* Ti<sub>2</sub>FeN (P6<sub>3</sub>/mmc, hexagonal), fixed Hf<sub>2</sub>FeN cell: TM magnetic moment per atom 0.32 μ_B/atom
* GaVSe<sub>4</sub> (P2<sub>1</sub>2<sub>1</sub>2, orthorhombic): DFT (PBEsol) magnetic moment per atom 0.08 μ_B/atom
* Rb<sub>2</sub>VBr<sub>5</sub> (I4mm, tetragonal), [001] axis strained by -2.4%, remaining dimensions unchanged: HSE06 hybrid DFT magnetic moment per atom 0.25 μ_B/atom
* Rb<sub>3</sub>MnO<sub>4</sub> (I-42m, tetragonal): TPSS magnetic moment per atom 0.25 μ_B/atom